{"compound": "CePd5Ge3", "space_group": "Pnma", "method": "r2SCAN", "NN Pd–Ge separation [Å]": 2.44, "NN Ce–Ge separation [Å]": 3.15}
{"compound": "trigonal Ba₂PdGe₆", "space_group": "P3̄m1, trigonal", "method": "r2SCAN", "orbital-resolved DOS at E_F for Ba 5d (eV⁻¹ per Ba atom)": 0.13, "orbital-resolved DOS at E_F for Pd 4d (eV⁻¹ per Pd atom)": 0.14, "orbital-resolved DOS at E_F for Ge 4s (eV⁻¹ per Ge atom)": 0.034, "orbital-resolved DOS at E_F for Ge 4p (eV⁻¹ per Ge atom)": 0.27}
{"compound": "orthorhombic Y₆AgGa₅", "space_group": "Cmmm, orthorhombic", "method": "r2SCAN", "4d orbital population per Y atom (occupied states)": 2.1, "yttrium 4d band centre (filled states only, Fermi level at zero) [eV]": -2.14, "4d orbital population per Ag atom (occupied states)": 9.7, "silver 4d band centre (filled states only, Fermi level at zero) [eV]": -5.13, "4s orbital population per Ga atom (occupied states)": 1.2, "gallium 4s band centre (filled states only, Fermi level at zero) [eV]": -6.38}
{"compound": "ZrPd7Al2", "space_group": "I4/mmm", "method": "r2SCAN", "free-carrier plasma energy without interband screening [eV]": 3.46, "lowest of the three principal unscreened plasma energies [eV]": 2.19, "lowest plasmon excitation energy [eV]": 8.94, "solar energy absorption of an opaque layer [%]": 42, "visible light transmittance of a 10 nm film [%]": 14, "hyperbolic bandwidth [eV]": 0.00}
{"compound": "orthorhombic AuInSn", "space_group": "Pnma, orthorhombic", "method": "r2SCAN", "worst-axis ρ_0λ [×10⁻¹⁶ Ω m²]": 16.3}
{"compound": "triclinic AgCu₂Cl₆", "space_group": "P1̄, triclinic", "method": "r2SCAN+rVV10", "NN Cu–Cl separation [Å]": 2.27, "NN Ag–Cl separation [Å]": 2.48}
{"compound": "tetragonal Ta₄CuGe", "space_group": "I422, tetragonal", "method": "r2SCAN", "CIE L*": 76, "a*": 1, "b* value": -1, "CIELAB chroma": 1}
{"compound": "trigonal ordered SrIn₁.₅Al₀.₅", "space_group": "P3m1, trigonal", "method": "r2SCAN", "Im ε_inter at ħω = 0.5 eV": 6.6, "Im ε_inter at ħω = 0.75 eV": 3.3, "Im ε_inter at ħω = 1 eV": 12, "Im ε_inter at ħω = 1.25 eV": 21, "Im ε_inter at ħω = 1.5 eV": 32, "Im ε_inter at ħω = 2 eV": 39}
{"compound": "ZrNiZn5", "space_group": "P4/mmm", "method": "r2SCAN", "Ni NQCC (absolute value) [MHz]": 2.68, "position of the highest-frequency peak in the nickel NQR spectrum [MHz]": 1.34}
{"compound": "trigonal EuGaTeO₆", "space_group": "P3̄1c, trigonal", "method": "r2SCAN shifted to the HSE06 gap", "real part of the refractive index at 589 nm with the electric field perpendicular to c": 1.92, "n (E ∥ c, λ = 589 nm)": 1.94}
{"compound": "rhombohedral Cd₃SnBr₈", "space_group": "R3̄m, rhombohedral", "method": "r2SCAN+rVV10", "effective mass of holes in the a–b plane [m_e]": 1.4, "hole mass parallel to the c-axis [m_e]": 2.9}
{"compound": "orthorhombic Ti₄Ru₃Cu", "space_group": "Pmmm, orthorhombic", "method": "r2SCAN", "mean Ti Bader volume [Å^3]": 9.6, "mean Ru Bader volume [Å^3]": 20.3, "mean Cu Bader volume [Å^3]": 16.0}